[transition-state theory on rev-vdW-DF2//r2SCAN+rVV10] a-SiO2 with a surface OH coverage of 4.1 per nm², tetraisopropoxohafnium adsorbed on a full inhibitor layer of (dimethylamino)trimethylsilane (bound by SiMe3(NMe2) + H* → SiC3H9* + C2H7N; 2.8 per nm²), 1.45 nm² cell (remark: not checked against measurements; one patch of a glass that a learned potential made; the slab has a lower form; with estimated vibrations): base-10 logarithm of the rate constant for desorption of the intact molecule in s⁻¹ at 150 °C = 12.1